Simulation summary

transition-state theory on ωB97M-V//r2SCAN+rVV10 predicts that the reaction Ge-H* + HfCl4 → Ge-HfCl3* + HCl (ligand exchange on a hydrogen-ended surface) on H-passivated Ge(111), one H per top Ge (1.25 nm² cell) (remark: not checked against measurements) has a log10 of the rate of crossing the barrier in s⁻¹ (from the gas at 1 Torr, per free site, 100 °C) of -18.8, a log10 of the rate of crossing the barrier in s⁻¹ (from the gas at 1 Torr, per free site, 200 °C) of -14.6, a log10 of the rate of crossing the barrier in s⁻¹ (from the gas at 1 Torr, per free site, 300 °C) of -11.7, a log10 of the rate of crossing the barrier in s⁻¹ (from the gas at 1 Torr, per free site, 400 °C) of -9.7, a log10 of the rate constant of crossing the barrier in s⁻¹ (from the adsorbed state, 100 °C) of -13.2 and a log10 of the rate constant of crossing the barrier in s⁻¹ (from the adsorbed state, 200 °C) of -7.7.
ωB97M-V//ωB97X-D3(BJ) predicts that the gas-phase dissociation BMe2(OCH2CF3)⁺ → BMe2 + OCH2CF3⁺ (rearranged) (remark: not checked against measurements) has a dissociation energy at 0 K of 3.81 eV.
HSE06-D3//r2SCAN+rVV10 gives EtI adsorbed on diamond(100)-(2×1), with one H on each dimer atom (coverage 0.99 per nm², intact) (remark: not checked against measurements) an adsorption energy (negative if bound) of -0.41 eV.
rev-vdW-DF2 predicts that Ti on Hf's site in free-standing monolayer 1T-HfSe2 (remark: a lower bound, as the guest's own compounds aren't counted; not checked against measurements) has a formation energy when neutral (Hf-rich, with Ti from hcp Ti) of 0.75 eV and a formation energy when neutral (Se-rich, with Ti from hcp Ti) of -3.08 eV.
TASK predicts that an O vacancy near the interface of amorphous Al2O3 on amorphous InGaZnO4 (1.2 Å into the amorphous Al2O3 from interface 1) (remark: one site in one model; shallow levels aren't counted; includes a wider rearrangement of the stack; a lower structure may be missing) has a stable charge with the Fermi level at the VBM of amorphous InGaZnO4 of 2 e and a stable charge with the Fermi level at the CBM of amorphous InGaZnO4 of 0.00 e.
r2SCAN ΔSCF on r2SCAN+rVV10 geometries gives a surface O atom (bonded to H and Si, and to Al of the adsorbate; 0.1 Å below the adsorbate-free surface's top heavy atom) beside the adsorbed product of the step O-AlEt2* + H2O → O-AlEt(OH)* + C2H6 (earlier: AlEt3 monomer binds at O-H and loses Et as C2H6) on α-cristobalite SiO₂(101) surface with 4.9 single silanol groups per nm² (coverage 0.61 per nm²) (remark: its lab check passed, but had no case like this; the product may have lower forms) a core-level O 1s binding energy (from the vacuum level of the adsorbate-free surface, calibrated to one measured line) of 540.00 eV, a core-level O 1s binding-energy shift (relative to the substrate's own line) of 2.03 eV, an initial-state part of the O 1s shift (relative to the substrate's own line) of 1.71 eV and a final-state (screening) part of the O 1s shift (relative to the substrate's own line) of 0.32 eV.
PBE0-D3(BJ)/SMD//B3LYP-D4 predicts that the aqueous cleavage of the Si-O bond of Si(OH)2-O in the ring Si(OH)2O(Si(OH)2O) (a cluster model of strained SiO2) by OH⁻ (3 further explicit waters, etchant at 1 mol/L, an alternative to the lowest path found, associative path) (remark: this method missed its lab check) has a Gibbs energy barrier at 25 °C (largest rise from the reactants or any minimum reached first) of 41.2 kJ/mol.
rev-vdW-DF2 gives substitutional Mo at a lattice site 2.2 Å below the stepped Ir(211) surface a height of Mo above the clean surface's top atoms of -2.17 Å, a displacement of Mo from the lattice site of 0.08 Å, a distance from Mo to the nearest Ir of 2.57 Å, a Bader charge of Mo of 1.12 e and a largest displacement of a host atom of 0.04 Å.
RPBE//r2SCAN+rVV10 gives the etch step (*Si)(*SiH)SiF2 + HF(g) + H2O(g) → (*Si)SiF3 + *SiH2 + H2O(g) (HF breaking the Si-Si chain bond, with H2O as the proton's relay; once the site has reacted with 1 HF) on slab of Si(110) whose top-layer atoms are each capped with one H (1.25 nm² cell) (remark: r2SCAN+rVV10 missed its lab check on barriers; a lower path may exist) an activation barrier (from the adsorbed state) of 1.71 eV, a transition-state energy (relative to the separated reactants) of 1.33 eV and a reverse barrier (from the adsorbed products) of 1.50 eV.
r2SCAN+rVV10 predicts that EtOH adsorbed on Si0.5Ge0.5(100), with OH on each dimer's Si and H on its Ge, on alternate sides of the row (coverage 0.82 per nm², intact) (remark: one random arrangement of the alloy) has a shortest hydrogen bond (O-H···O, from the surface's H to the acceptor) of 1.73 Å and a largest change in O-H bond length on adsorption of 0.010 Å.
LAK on r2SCAN geometries gives an O atom (neighbours Ga at 2.05 Å (which has 5 O), In at 2.08 Å (5 O), In at 2.14 Å (4 O); 2.84 Å from the defect) at an O vacancy (charge +1; the missing O was bonded to 3 In; nearest metals In at 1.9 Å, In at 2.2 Å, In at 2.3 Å, Ga at 3.0 Å and Zn at 3.1 Å) in amorphous mixed oxide of indium, gallium and zinc in the atomic proportions 4:2:3 (remark: a learned potential made the glass; it may ionize in a larger cell; this form is never the stable one in HSE06) a net s spin on the atom (in its PAW sphere) of 0.005 electrons and a net p spin on the atom (in its PAW sphere) of 0.057 electrons.
r2SCAN+rVV10 predicts that Be-doped wurtzite Al₀.₆₇Sc₀.₃₃N with 18.8% cation substitution and compensating N vacancies on 6.25% of N sites (stress-free, one quasi-random Al23Sc16Be9N45 cell) has a mean Born effective charge of Al (perpendicular to c) of 2.59 e, a mean Born effective charge of Al (along c) of 2.69 e, a mean Born effective charge of Sc (perpendicular to c) of 3.02 e, a mean Born effective charge of Sc (along c) of 3.31 e, a mean Born effective charge of Be (perpendicular to c) of 1.67 e and a mean Born effective charge of Be (along c) of 1.84 e.
B3LYP-D4/C-PCM gives the aqueous cleavage of the Si-N bond of Si(NH2)3-NHSi(OH)3 (a cluster model of silicon nitride) by water (3 further explicit waters, in pure water, associative path) (remark: this method missed its lab check; probably overstates the barrier, as another protonated group would leave first; ωB97M-V's Si-N barriers are far below those from measured etch rates) a Gibbs energy rise at 25 °C (between the two points that set ωB97M-V's barrier) of 60.3 kJ/mol.
HSE06 hybrid DFT predicts that O interstitial in 3:1:1 (In:Ga:Zn) amorphous In-Ga-Zn oxide (at a site where it rests at charge 0 as a peroxide ion, with O bonded to Zn at 2.01 Å, Zn at 2.01 Å, Zn at 2.09 Å, and O bonded to Zn at 1.95 Å, In at 2.42 Å, Zn at 2.46 Å, Fermi level at the conduction band minimum, against ½O2) (remark: a learned potential made the glass; not checked against measurements, and a related check on crystals missed; a single hole may be bound too weakly; one site in one model) has a formation energy (charge -1) of 0.73 eV.
rev-vdW-DF2 gives adsorbed CH₄ on Co/Si-terminated CoSi(100) (remark: this method missed its lab check) an adsorption energy (negative if bound) of -0.22 eV.
ωB97M-V//ωB97X-D3(BJ) predicts that the gas-phase dissociative electron attachment e⁻ + GaH3(NMe3) → GaH2(NMe3) + H⁻ (remark: not checked against measurements) has a thermochemical threshold energy at 0 K of 2.81 eV.
r2SCAN+rVV10 gives a surface O atom (bonded to H and Ga, and to Zr of the adsorbate; 0.9 Å below the adsorbate-free surface's top heavy atom) beside intact adsorbed Zr(NMe2)4 on a-InGaZnO₄ functionalized with OH at 6.9 groups/nm² (coverage 0.86 per nm²) (remark: one small patch, and a learned potential made the glass; the surface is metastable, as it has a lower form; at best metastable, as a reacted form is lower) a bond length O-H of 0.96 Å, a bond length O-Ga of 1.98 Å and a bond length O-Zr (to the adsorbate) of 2.20 Å.
rev-vdW-DF2 predicts that an ordered monolayer of the silanetriol C4H12O3Si (O-H* + R-Si(OH)3 → O-Si(OH)2R* + H2O, R = butyl) on hydroxylated α-Al₂O₃(0001) (15.3 bridging OH/nm²) (5.11 molecules per nm², 1 per cell) (remark: not checked against measurements; the silanes aren't cross-linked) has a reaction energy per molecule (from the uncoated surface and the gas, negative if favourable) of -0.26 eV and a reaction energy per area (from the uncoated surface and the gas, negative if favourable) of -1.3 eV/nm².
B2GP-PLYP-D3(BJ)//ωB97X-D3(BJ) predicts that electron-impact polar dissociation of SnCl gas to Cl⁻ + Sn⁺ (remark: not checked against measurements) has a thermochemical threshold energy at 0 K of 7.41 eV.
PBE0-D3(BJ)//ωB97X-D3(BJ) predicts that the oxidative addition reaction CuCl + SiH₂Cl₂ → Cu(SiH₂Cl)Cl₂ in the gas phase (remark: the same calculation in ωB97M-V missed its lab check on transition metals' reaction enthalpies; a species has a lower, rearranged form; a species is a high-lying triplet, not what would really form) has a reaction enthalpy at 298 K of 172.2 kJ/mol.
r2SCAN+SOC + Boltzmann transport predicts that Al₃Ir (P6₃/mmc, No. 194) (remark: the same calculation in r2SCAN missed its lab check; the lattice has imaginary phonons at 295 K in one or more functionals) has a phonon-limited resistivity at 673 K (along a) of 64.2 μΩ cm, a phonon-limited resistivity at 673 K (along c) of 77.3 μΩ cm and a phonon-limited resistivity at 673 K (averaged over directions) of 68.0 μΩ cm.
rev-vdW-DF2 predicts that cyclo[C(CH3)CH2CH2CH2CH] adsorbed on Pt(111) has a zero-point energy change on adsorption of -0.01 eV, a net Bader charge on the adsorbate of 0.14 e, a work function change on adsorption (one adsorbate per 1.29 nm²) of -0.88 eV and a highest harmonic wavenumber of the adsorbate of 2993 cm-1.
B2GP-PLYP-D3(BJ)//ωB97X-D3(BJ) predicts that the gas-phase dissociation IrCp(CO)(PH3) → Ir(CO)(PH3) + Cp (remark: not checked against measurements) has a bond dissociation energy at 0 K of 4.18 eV.
rev-vdW-DF2 gives Al(CH₃)I₂/Mo(111) a zero-point energy change on adsorption of -0.01 eV, a net Bader charge on the adsorbate of -0.39 e, a work function change on adsorption (one adsorbate per 1.2 nm²) of 0.09 eV and a highest harmonic wavenumber of the adsorbate of 2978 cm-1.
B3LYP-D4/C-PCM with no outer waters predicts that the aqueous species Au(CH₃N₅)(OH)(H₂O)₂²⁺ (square planar, singlet, ligand bound by 1 ring N, protonated at ring N; ligand, in any protonation state: 5-aminotetrazolate) has a highest harmonic wavenumber of 3713 cm-1.
r2SCAN+rVV10 gives isolated Hf atom on defective free-standing ML 1T-SnS₂ (one V_S, upper S sublayer) (where it lands from below) a Bader charge of Hf of 1.86 e, a Hirshfeld moment of Hf of 0.00 μB, a net spin moment of 0 μB, a shortest Hf-S distance of 2.37 Å and a shortest Hf-Sn distance of 2.81 Å.
scalar-relativistic Hartree-Fock predicts that the isolated neutral Ga–W diatomic system (lowest electronic state found, relative to the separate atoms) (remark: not checked against measurements) has an interaction energy (0.8 Å apart) of 456.4 eV and an interaction energy (0.9 Å apart) of 277.9 eV.
PBE0-D3(BJ)//ωB97X-D3(BJ) gives the gas-phase dissociative electron attachment e⁻ + WCp(CO)(NO) → WCp(CO)⁻ + NO (remark: not checked against measurements; a ground state's spin is unsure) a thermochemical threshold energy at 0 K of 2.90 eV.
B2GP-PLYP-D3(BJ)//ωB97X-D3(BJ) predicts that the splitting of a free HfH₃(SH) molecule into neutral HfH₂(SH) and H fragments (remark: not checked against measurements) has a bond dissociation energy at 0 K of 3.28 eV.
scalar-relativistic r2SCAN predicts that the isolated neutral Al–Nb diatomic system (lowest electronic state found) has an energy of the next electron configuration found above the lowest (2 Å apart) of 0.06 eV, an energy of the next electron configuration found above the lowest (2.2 Å apart) of 0.34 eV and an energy of the next electron configuration found above the lowest (2.4 Å apart) of 0.54 eV.
r2SCAN with HSE06 band edges predicts that the point defect Bᵢ in hafnon (HfSiO₄) (remark: a lower state may be missing) has a highest stable charge of 3 e and a lowest stable charge of -3 e.
r2SCAN+rVV10 gives CF2 adsorbed on bare CoSi2(111), ending in a Si-Co-Si trilayer (coverage 0.91 per nm², intact) (remark: at best metastable, as a reacted form is lower in r2SCAN+rVV10) a shortest bond from adsorbate C to surface Co of 1.97 Å, a shortest bond from adsorbate C to surface Si of 1.94 Å and a largest change in C-F bond length on adsorption of 0.044 Å.